Computed values

Within r²SCAN, for the best-conducting or the mean polarisation, HfBi [Cmcm] (remark: above a zero of ε1 at 0.34 eV that is too damped to count) is found to have a lowest plasmon energy ħω_p (highest-conductivity or averaged polarization) of 17.26 eV.

RbCs3O2 [R-3m] was studied in r2SCAN, where its density ρ equals 4.28 g/cm^3, its energy above the convex hull of competing phases equals 11 meV per atom and its cohesive energy equals 2.50 eV atom⁻¹.

K2BF5 [C2/m] (non-spin-polarized) was studied in r²SCAN+rVV10, where its volume equals 15.7 Å^3/atom.

Within r²SCAN+rVV10, thorium ditelluride (ThTe2) [Pnma] is found to have a volume of 31.5 Å^3/atom.

Within r²SCAN+rVV10, In2PtI6 [Fm-3m] is found to have an electric field gradient V_zz at the I site of 76.31 10²¹ V/m², an EFG asymmetry parameter η at I of 0.00 and a highest ¹²⁷I NQR frequency of 380.9 MHz.

Ge2ClF3 [C222_1] was studied in r²SCAN+rVV10, where its density ρ equals 3.50 g/cm^3, its energy above the convex hull of competing phases equals 53 meV per atom and its cohesive energy equals 3.87 eV atom⁻¹.

Within r²SCAN+rVV10, LaPd2Ga3 [P6/mmm] is found to have a density ρ of 8.57 g/cm^3, an energy above the convex hull of competing phases of 17 meV per atom, a cohesive energy of 4.51 eV atom⁻¹ and a Fermi-level density of states of 0.37 per eV per atom.

Sc2Na2Sb2O [I4/mmm] was studied in HSE06 with spin-orbit coupling, where its signed inversion gap at the HSE06 level (positive if normal, negative if inverted) equals -0.14 eV, its E_g (HSE06+SOC) equals 0.00 eV and its topologically nontrivial band gap calculated with HSE06 equals 0.00 eV.